| compound | space group | functional | calculated band gap in the photodiode [eV] |
|---|---|---|---|
| CaCN2 | R-3m | HSE06, without spin-orbit coupling | 4.82 |
| ilmenite-type MgGeO$_3$ | R$\bar{3}$ | HSE06, with r2SCAN's spin-orbit correction | 5.94 |